First-principles data

Crystal; System; Theory; Remark; κ_ph at T = 200 K [W m⁻¹ K⁻¹]; κ_ph at T = 400 K [W m⁻¹ K⁻¹]; κ_ph at T = 600 K [W m⁻¹ K⁻¹]
4H-SiC; magnesium on the carbon site, 4H, C k site, neutral charge state, off-site Mg (interstitial–vacancy-like), defect concentration 1×10²⁰ cm⁻³, directionally averaged; PBEsol (partly with r2SCAN force constants) + T-matrix and Boltzmann transport; "the same calculation in r2SCAN missed its lab check; from a small supercell, whose images affect the defect strongly"; 240; 107; 74.8